Computed values

Compound & Symmetry & System & Functional & Remark & Result \\
\hline
rutile GeO2 & P42/mnm & Mn on Ge's site, net spin 3 μB at charge 0 and 4 μB at charge -1 & DD-r²SCAN & - & mass-weighted displacement ΔQ between the charge states (0/-1) 1.30 amu^½ Å; largest displacement of an atom between the charge states (0/-1) 0.14 Å \\
otherwise uncovered (10-10) surface of AlN & - & reaction NH3(g) + H* → NH2* + H2(g) (exchange with a surface group; the molecule's H atom bonds to the surface group's H atom, and the rest of the molecule stays on the surface) at a surface Al atom, A = 1.23 nm² per surface cell & RPBE//r²SCAN+rVV10 & not checked against measurements; a higher saddle may lie on the way; the barrier may be largely the molecule's release from another site; the saddle covers only a later part of the step; the saddle covers only part of the step; the saddle may be that of another motion & reverse barrier (from the adsorbed products) 0.03 eV \\